Calculated properties

Compound & System & Functional & Remark & Lower bound on log10(r$_{uptake}$ on W(110) / r$_{uptake}$ on SiO$_2$) at 350 °C & log10(uptake rate on W(110) / uptake rate on SiO$_2$) at 350 °C, upper limit \\
\hline
bare W(110) versus amorphous SiO2 with 4.1 OH per nm² & initial uptake of HfCl4 after the inhibitor trimethoxy(phenyl)silane (100 Pa; a full layer wherever it stays), precursor at 10 Pa & transition-state theory on rev-vdW-DF2//r2SCAN+rVV10 (no better than guessing on published processes) & this method missed its lab check on sticking probabilities; first steps on ideal surfaces, not a film's selectivity; one patch of a glass that a learned potential made; the limits are for a further step that takes 1 s or no time; the slab has a lower form; this approach missed its lab check on selectivity; uptake on W(110) may be too high & -0.1 & 1.0 \\